First-principles data

- CoIn2 in Fm-3m: r2SCAN meta-GGA (remark: doubtful: a missing or small moment may come from starting with too little spin, or none) bulk modulus 97 GPa
- tetragonal TaWB in #127: HISS bulk modulus 317 GPa
- rhombohedral Ag2TeI6 in #148: r²SCAN+D3(BJ) bulk modulus 17 GPa
- monoclinic La4TaAs2Te in #10: HSE06 hybrid DFT (remark: doubtful: the run may have ended in a false, metastable or unconverged electronic or spin state) bulk modulus 58 GPa
- rhombohedral ordered GeS0.2Se0.6Te0.2 in #160: SevenNet-l3i5 (machine-learned potential) (remark: doubtful: it relaxed to a cell whose proportions differ from the given one's by over 8%) bulk modulus 29 GPa
- Ti6RuRh in I4/mmm: HSE06 hybrid DFT bulk modulus 160 GPa
- CoCu5 in P2/m: DFT (PBEsol) bulk modulus 179 GPa
- tetragonal OsAl2B2 in #127: DFT (PBEsol) bulk modulus 237 GPa
- rhombohedral Na3VTe4 in #160: BEEF-vdW bulk modulus 20 GPa
- tetragonal Ca2Ni2O5 in #123: DFT (PBEsol) bulk modulus 153 GPa
- rhombohedral ordered SnS0.25Te0.75 in #160: DFT (PBEsol) bulk modulus 39 GPa
- tetragonal CaMnAsH in #129: DFT (PBEsol) bulk modulus 73 GPa
- trigonal Al3Ga3Sb4As2 in #156: DFT (PBEsol) bulk modulus 57 GPa
- vacancy-ordered double perovskite cesium tellurium iodide: r2SCAN meta-GGA bulk modulus 10 GPa
- monoclinic FeBiTe in #14: PET-OMat-S (machine-learned potential) bulk modulus 89 GPa
- cubic titanium in #223: HSE06 hybrid DFT bulk modulus 101 GPa; vs measured: Ti (α (hcp), P63/mmc): bulk modulus 108.4 GPa (293 K)
- tetragonal In5Sn3 in #123: DFT (PBEsol) bulk modulus 49 GPa
- BeNi2Si in P4/mmm: PET-OMat-S (machine-learned potential) bulk modulus 186 GPa
- rhombohedral ZrTeFI in #160: r²SCAN+D3(BJ) bulk modulus 35 GPa
- tetragonal InGaAlSb3 in #107: PET-MAD-S 1.6 (machine-learned potential) bulk modulus 53 GPa
- orthorhombic Pt4In3Tl in #69: DFT (PBEsol) bulk modulus 147 GPa
- Rb2SiAsP in Ima2: PET-OMAD-S (machine-learned potential) bulk modulus 21 GPa
- orthorhombic CuAu3Ag2In4Sn2 in #25: PET-MAD-S 1.6 (machine-learned potential) bulk modulus 72 GPa
- MnPtZn2 in I4/mmm, at 3 GPa: DFT (PBEsol) bulk modulus 176 GPa